| formula | functional | total net Bader charge summed over the adsorbate atoms [e] | adsorbate-induced work function change, one adsorbate per 0.93 nm² [eV] | highest unscaled harmonic adsorbate frequency ω$_{max}$ [1/cm] |
|---|---|---|---|---|
| CH$_3$C(CH)(O)C(CH)CH$_2$ on Ru(10-11) | rev-vdW-DF2 | -1.26 | -0.83 | 3049 |